Calculated properties

When titanium niobium sulfide (TiNb<sub>3</sub>S<sub>8</sub>) (P-3m1, No. 164) is calculated with rev-vdW-DF2, the heat of formation is -1.26 eV atom⁻¹. When ReSn3S2Se6 (P3m1) is calculated with r2SCAN+rVV10, the heat of formation is -0.33 eV atom⁻¹. When Ga<sub>3</sub>AlSe<sub>2</sub>S<sub>2</sub> (P3m1, No. 156) is calculated with LDA (remark: doubtful: it includes the strain energy of another functional's geometry), the heat of formation is -0.68 eV atom⁻¹. When zirconium aluminum carbide (Zr<sub>2</sub>Al<sub>2</sub>C<sub>3</sub>) (C2/m, No. 12) is calculated with r2SCAN, the heat of formation is -0.51 eV atom⁻¹. We ran rSCAN on L10 MnNi (P4/mmm) (remark: doubtful: it includes the strain energy of another functional's geometry) and found that its heat of formation is -0.22 eV atom⁻¹. When the Ta-W compound TaW<sub>7</sub> (P4/mmm, No. 123) is calculated with HSE06 (remark: doubtful: it includes the strain energy of another functional's geometry), the heat of formation is -0.06 eV atom⁻¹. When Ag<sub>2</sub>CuAsO<sub>4</sub> (P1, No. 1) is calculated with MACE-MPA-0 (machine-learned potential), the heat of formation is -0.78 eV atom⁻¹. We ran PBEsol on titanium cobalt nickel silicide (TiCo<sub>2</sub>NiSi<sub>5</sub>) (P3m1, No. 156) and found that its heat of formation is -0.60 eV atom⁻¹.